| Crystal | Space group | Case | Method | Remark | Result |
|---|---|---|---|---|---|
| ordered Sn0.5Ge0.25Si0.25O2 | I-4 | neutral Ge_{Sn} center (4-fold site), 24-atom cell, from the pure elements | DFT (LDA) | doubtful: it includes the strain energy of another functional's geometry | defect formation energy 1.04 eV |
| (100)-oriented WTa surface | Cmmm | 9.6 Å film | DFT (PBEsol) | - | mean nearest-neighbour (NN) spacing 2.693 Å; slab thickness between the outermost nuclei 7.896 Å; minimum distance between any two atoms 2.630 Å |
| ordered Na0.5Li0.5I3O8 | P-4 | - | DFT (PBE) | - | D_calc 4.407 g/cm3; mean nearest-neighbour (NN) spacing 1.893 Å; unit-cell parameter a 8.090 Å; c 6.030 Å; avg. distance from Na to its 4 NNs 2.379 Å; avg. distance from Li to its 4 NNs 2.281 Å |
| ordered Ge1.5Si1.5N4 | Cc | Sb_{Ge} center (site 1 of 3), 1 in 6 | DFT (PBE) | - | energy of substitution 3.32 eV |